Computed values

formula & case & theory & remark & aluminum 2p3/2 core-electron binding energy shift (ΔCEBE) from the same level in the substrate [eV] & Al 2p3/2 CLS in the initial-state approximation, relative to the substrate peak [eV] & ΔBE_final(Al 2p3/2) vs. substrate peak [eV] \\
\hline
AlN(10$\bar{1}$0) with coadsorbed NH$_2$ and H, one on each first-layer Al and N atom, respectively & surface Al atom (bonded to 4 N; 1.7 Å below the surface's top heavy atom; one of 6 alike) & r2SCAN ΔSCF on r2SCAN+rVV10 geometries & its lab check passed, but had no case like this & 0.02 & -0.29 & 0.31 \\